Computed values

Q: What does ωB97X-D3(BJ) give for the gas-phase oxygen transfer MoO2I2 + CO → MoOI2 + CO2?
A: The Hirshfeld charge on the Mo in the first product is 0.60 e, the C-O distance (new bond in the second product) is 1.16 Å, the C-O Mayer bond order (new bond in the second product) is 2.11 and the Hirshfeld charge on the C in the second product is 0.35 e.

Q: What does PBEsol on r2SCAN geometries give for the model's 38 N atoms bonded to six Ti in the electrode in a stack of TiN(001)–amorphous ZrO2–TiN(001) junction with O added at an areal density of 5.2 nm⁻² (remark: atoms' shifts narrowly missed their lab check; one small model of the interface)?
A: The mean initial-state N 1s binding-energy shift (relative to the mean line inside the electrode) is -0.14 eV, the lowest initial-state N 1s binding-energy shift (relative to the mean line inside the electrode) is -0.34 eV and the highest initial-state N 1s binding-energy shift (relative to the mean line inside the electrode) is 0.06 eV.